{"formula": "SiCl4 adsorbed on Si-terminated NiSi2(111) precovered with 2.6 Me-amd per nm²", "case": "1.54 nm² cell, Me-amd: N,N'-dimethylacetamidinate", "xc": "rev-vdW-DF2", "remark": "this method missed its lab check on clean surfaces; the clean surface's cell may differ in width", "change in adsorption energy from the clean surface (positive if weaker) [eV]": 0.00}
{"formula": "Ga2O3 with an amorphous structure", "case": "108 O atoms, no defects, quench #4", "xc": "HSE06 on r2SCAN geometries", "remark": "such values missed their lab check; a learned potential made the glass", "mean size of the quadrupole coupling C_Q of ¹⁷O (over all) [MHz]": 5.33, "mean size of the quadrupole coupling C_Q of ¹⁷O (over the 97 bonded to 3 metals) [MHz]": 5.59, "mean size of the quadrupole coupling C_Q of ¹⁷O (over the 9 bonded to 4 metals) [MHz]": 2.63}